Calculated properties

- Cr$_2$Mn in Cmcm, No. 63, under biaxial strain of -1.6% in the (010) plane: MEAM (force field) wavenumber of the lowest-lying optical phonon at the Brillouin zone centre (negative if imaginary) 97.37 1/cm
- LaScPt$_2$Zn in I$\bar{4}$m2, No. 119, under biaxial strain of +1.5% in the (001) plane: PBEsol wavenumber of the lowest-lying optical phonon at the Brillouin zone centre (negative if imaginary) 70.12 1/cm
- manganese mononitride in P$\bar{6}$2m, No. 189: PBEsol wavenumber of the lowest-lying optical phonon at the Brillouin zone centre (negative if imaginary) 83.69 1/cm
- NbW in Fd-3m, -3% uniaxial strain along [001]: r2SCAN wavenumber of the lowest-lying optical phonon at the Brillouin zone centre (negative if imaginary) 169.6 1/cm
- fluorine in Cmce, No. 64, at 3 gigapascals: r2SCAN+D3(BJ) wavenumber of the lowest-lying optical phonon at the Brillouin zone centre (negative if imaginary) 41.67 1/cm
- NaYRuH$_6$ in F$\bar{4}$3m, No. 216, under biaxial strain of -2.4% in the (111) plane: r2SCAN wavenumber of the lowest-lying optical phonon at the Brillouin zone centre (negative if imaginary) 168.7 1/cm, relative permittivity ε$_r$ (electronic contribution, averaged over directions) 4.967, long-wavelength index of refraction (isotropic average) 2.229, birefringence (n$_e$ − n$_o$) -0.006
- B$_4$N$_2$AsP in Pm, No. 6, at 4.5 gigapascals: HSE12s wavenumber of the lowest-lying optical phonon at the Brillouin zone centre (negative if imaginary) 171.7 1/cm
- Co2Fe in C2/c: EAM (force field) wavenumber of the lowest-lying optical phonon at the Brillouin zone centre (negative if imaginary) 113.1 1/cm
- Mo$_6$RuCo in Pm$\bar{3}$, No. 200: PET-OMat-S (machine-learned potential) wavenumber of the lowest-lying optical phonon at the Brillouin zone centre (negative if imaginary) 130.9 1/cm
- cubic Ca3AuN in Pm-3m, #221, +1.2% uniaxial strain along [001]: r2SCAN wavenumber of the lowest-lying optical phonon at the Brillouin zone centre (negative if imaginary) 68.40 1/cm
- LaPdSi in I4$_1$md, No. 109: HSEsol wavenumber of the lowest-lying optical phonon at the Brillouin zone centre (negative if imaginary) 73.73 1/cm
- TaIrGe in F-43m: HSE06 wavenumber of the lowest-lying optical phonon at the Brillouin zone centre (negative if imaginary) 184.3 1/cm
- Rb$_2$MgGeTe$_4$ in I$\bar{4}$2m, No. 121, under biaxial strain of +1.6% in the (100) plane: PBEsol wavenumber of the lowest-lying optical phonon at the Brillouin zone centre (negative if imaginary) 42.64 1/cm
- Nb$_2$AlSb$_3$ in P$\bar{4}$m2, No. 115: MACE-MPA-0 (machine-learned potential) wavenumber of the lowest-lying optical phonon at the Brillouin zone centre (negative if imaginary) 94.31 1/cm
- CsHO in Cmc2$_1$, No. 36, +3% biaxial strain parallel to (001), zero out-of-plane strain: MACE-MPA-0 (machine-learned potential) (remark: doubtful) wavenumber of the lowest-lying optical phonon at the Brillouin zone centre (negative if imaginary) 50.26 1/cm
- magnesium germanium arsenide in I$\bar{4}$2d, No. 122: PET-OMAD-S (machine-learned potential) wavenumber of the lowest-lying optical phonon at the Brillouin zone centre (negative if imaginary) 61.10 1/cm
- Pt$_5$CdP in P4/mmm, No. 123: PET-OMat-S (machine-learned potential) wavenumber of the lowest-lying optical phonon at the Brillouin zone centre (negative if imaginary) 48.13 1/cm
- Zn2Hg4Se5Te in P3m1, +1% biaxial strain in the (10-10) plane: Stillinger-Weber (force field) wavenumber of the lowest-lying optical phonon at the Brillouin zone centre (negative if imaginary) 22.07 1/cm
- Ir2Rh in Immm: SevenNet-l3i5 (machine-learned potential) wavenumber of the lowest-lying optical phonon at the Brillouin zone centre (negative if imaginary) 88.95 1/cm
- orthorhombic Ta2NbWRu2 in Cmmm, #65, -3% uniaxial strain along [001]: r2SCAN wavenumber of the lowest-lying optical phonon at the Brillouin zone centre (negative if imaginary) 101.0 1/cm
- InGaB3N5 in Cm: MACE-MPA-0 (machine-learned potential) wavenumber of the lowest-lying optical phonon at the Brillouin zone centre (negative if imaginary) 110.7 1/cm
- L12 titanium trialuminide in Pm$\bar{3}$m, No. 221: HSE03 wavenumber of the lowest-lying optical phonon at the Brillouin zone centre (negative if imaginary) 266.4 1/cm
- Cd$_6$S$_2$Te$_3$Se in Cm, No. 8: r2SCAN wavenumber of the lowest-lying optical phonon at the Brillouin zone centre (negative if imaginary) 25.58 1/cm
- Pt$_5$Al in P4/mmm, No. 123: EAM (force field) wavenumber of the lowest-lying optical phonon at the Brillouin zone centre (negative if imaginary) 45.83 1/cm
- Ca$_2$IrO$_3$ in Immm, No. 71: SevenNet-0 (machine-learned potential) wavenumber of the lowest-lying optical phonon at the Brillouin zone centre (negative if imaginary) 73.73 1/cm
- NaRa$_2$O$_6$Br in Fm$\bar{3}$m, No. 225, under biaxial strain of -1.5% in the (001) plane: r2SCAN wavenumber of the lowest-lying optical phonon at the Brillouin zone centre (negative if imaginary) 93.08 1/cm
- CaNiF6 in R-3, +4.5% uniaxial strain along [1-100]: r2SCAN wavenumber of the lowest-lying optical phonon at the Brillouin zone centre (negative if imaginary) 110.5 1/cm, relative permittivity ε$_r$ (electronic contribution, averaged over directions) 2.671, long-wavelength index of refraction (isotropic average) 1.634
- LiInSnTe$_3$Se in P1, No. 1: PBEsol wavenumber of the lowest-lying optical phonon at the Brillouin zone centre (negative if imaginary) 40.30 1/cm
- MgNi$_2$Al in P4/mmm, No. 123: r2SCAN wavenumber of the lowest-lying optical phonon at the Brillouin zone centre (negative if imaginary) 175.0 1/cm
- PdAuSb$_2$ in P$\bar{3}$m1, No. 164: PBEsol wavenumber of the lowest-lying optical phonon at the Brillouin zone centre (negative if imaginary) 61.44 1/cm, e-ph resistivity at room temperature (I ∥ ab) 13.82 uOhm cm, ρ$_{ph}$(300 K) along c 19.51 uOhm cm, dimensionless electron–phonon coupling λ$_{el}$-ph 0.529, electron mean free path (EMFP) at room temperature 7.950 nm
- ε-indium monoselenide, +0.8% uniaxial deformation along [0001]: r2SCAN+D3(BJ) wavenumber of the lowest-lying optical phonon at the Brillouin zone centre (negative if imaginary) 16.39 1/cm
- Ga$_5$AlN$_6$ in Cmmm, No. 65: r2SCAN (remark: doubtful) wavenumber of the lowest-lying optical phonon at the Brillouin zone centre (negative if imaginary) 160.3 1/cm